DFT results

## Rb4Se3S in P3m1
rev-vdW-DF2 results
volume: 37 Å³/atom